First-principles data

Compound	Space group	Method	Result
Ba3Rh4Pb4	I-43m	DFT (r2SCAN)	density 9.26 g/cm³; energy of cohesion 4.04 eV per atom; N(EF) 0.677 per eV per atom
rubidium bismuth double molybdate	C2/c	r2SCAN+rVV10	density 5.05 g/cm³; energy relative to competing phases 25 meV atom⁻¹; energy of cohesion 5.25 eV per atom
cesium beryllium iodide (Cs3BeI5)	I4/mcm	DFT (r2SCAN)	density 4.12 g/cm³; energy relative to competing phases -2 meV atom⁻¹; energy of cohesion 2.80 eV per atom
Sb2(AsO4)(PO4)	P-1	DFT (r2SCAN)	density 4.50 g/cm³; energy relative to competing phases 15 meV atom⁻¹; energy of cohesion 4.53 eV per atom
CsTaB2O6	Pmn21	DFT (r2SCAN)	density 4.90 g/cm³; energy relative to competing phases -19 meV atom⁻¹; energy of cohesion 6.60 eV per atom
lithium tin arsenide (LiSnAs)	Pca21	DFT (r2SCAN)	density 5.07 g/cm³; energy of cohesion 2.93 eV per atom
intermetallic WNiOs2	Cmcm	DFT (r2SCAN)	density 19.10 g/cm³; energy relative to competing phases -10 meV atom⁻¹; energy of cohesion 7.28 eV per atom; N(EF) 0.43 per eV per atom
YBi2Se4Cl	C2/m	r2SCAN+rVV10	density 6.54 g/cm³; energy relative to competing phases 85 meV atom⁻¹; energy of cohesion 3.79 eV per atom